Simulation summary

1. GeSi5 [P-6m2], arsenic substituting for silicon (As(Si)) (site 2 of 5), 1 in every 40 substituted: r2SCAN (remark: doubtful: the moment doesn't fit the electron count, so bands are partly filled on this k-mesh) calculated gap between filled and empty levels 0.000 eV